{"formula": "NiAgS₄", "sg": "P2/c", "case": "neutral silver vacancy, supercell size: 24 atoms, reference: pure elements", "xc": "BEEF-vdW", "remark": "doubtful: it includes the strain energy of another functional's geometry", "energy of formation [eV]": 0.51}
{"formula": "FePd9Ag2", "sg": "P4/mmm", "case": "Au substituting for Ag, 1 in 4", "xc": "PBEsol+DMFT", "largest lasting magnetic moment of any d shell in the paramagnetic regime [Bohr magnetons]": 2.947, "largest instantaneous d-electron local moment [Bohr magnetons]": 3.042}
{"formula": "Sr2ZnGeN", "sg": "P-1", "case": "neutral Zn vacancy, 30-atom cell", "xc": "DFT (r2SCAN)", "mean radial displacement of the defect's first coordination shell (positive outward) [Å]": -0.199, "largest displacement magnitude among host-lattice atoms [Å]": 2.201}
{"formula": "BaCa₂MgSe₄", "sg": "Cmcm", "case": "substitutional chlorine impurity at the selenium site (next to 4 Ca), 1 out of 16", "xc": "MS-PBEl", "computed largest gap near E_F [eV]": 2.471, "computed HOMO-LUMO gap [eV]": 0.000}